{"formula": "α-cristobalite SiO2(101) slab with single (Q3) silanols at a coverage of 4.9 nm⁻²", "case": "C atom (in C2H5Cl3Ta; bonded to 3 H and C) of the adsorbed product of the step O-TaCl4* + BEt3 → O-TaEtCl3* + BEt2Cl (earlier: TaCl5 binds at O-H and loses Cl as HCl), adsorbed at an areal density of 0.61/nm²", "xc": "r²SCAN on r²SCAN+rVV10 geometries", "remark": "the product may have lower forms", "Bader charge of C (ground state) [e]": 0.00, "Bader charge of C (with the core hole, counting its charge) [e]": -1.08, "adsorbate's gain of Bader electrons with the core hole (which overstates the charge transfer)": 0.09}
{"formula": "clean Ru(0001) surface", "case": "C atom (in CH2; bonded to 2 H, and to 3 Ru of the surface) of the adsorbed product of the step Me* → CH2* + H* (earlier: Me is adsorbed alone), adsorbed at an areal density of 0.99/nm²", "xc": "r²SCAN on r²SCAN+rVV10 geometries", "remark": "the product may have lower forms", "Bader charge of C (ground state) [e]": -0.53, "Bader charge of C (with the core hole, counting its charge) [e]": -1.09, "adsorbate's gain of Bader electrons with the core hole (which overstates the charge transfer)": 1.00}
{"formula": "pristine monoclinic HfO2(-111)", "case": "C atom (in C2H3O2; bonded to 2 O and C) of reacted acetic acid (split into C2H3O2 (on Hf) and H (on O)), adsorbed at an areal density of 0.76/nm²", "xc": "r²SCAN on r²SCAN+rVV10 geometries", "remark": "other products may be lower; less sure, as electrons probably drifted into a level that the hole pulls down", "Bader charge of C (with the core hole, counting its charge) [e]": 0.48, "adsorbate's gain of Bader electrons with the core hole (which overstates the charge transfer)": 0.30}
{"formula": "Ir(111), with a quarter layer of O in fcc hollows (2×2)", "case": "C atom (bonded to H, 2 C and Ru; one of 9 alike) of intact adsorbed RuCp2, coverage 0.98 per nm²", "xc": "r²SCAN on r²SCAN+rVV10 geometries", "remark": "partly dissociated, with a bond stretched by over 18%; the hole is probably overscreened in this small cell", "Bader charge of C (with the core hole, counting its charge) [e]": -1.25, "adsorbate's gain of Bader electrons with the core hole (which overstates the charge transfer)": 0.57}
{"formula": "clean Mo(110) surface", "case": "C atom (bonded to 3 C) of intact adsorbed Pt(MeCp)Me3, adsorbed at an areal density of 0.89/nm²", "xc": "r²SCAN on r²SCAN+rVV10 geometries", "remark": "partly dissociated, with a bond stretched by over 18%", "Bader charge of C (ground state) [e]": -0.05, "Bader charge of C (with the core hole, counting its charge) [e]": -1.22, "adsorbate's gain of Bader electrons with the core hole (which overstates the charge transfer)": 0.80}
{"formula": "sapphire (aluminum oxide)", "case": "C_i, charge 0, atom: C with 1 O at 1.31 Å and 2 Al at 1.91 to 1.96 Å, part of the defect", "xc": "r2SCAN", "Bader charge of C (ground state) [e]": -0.34}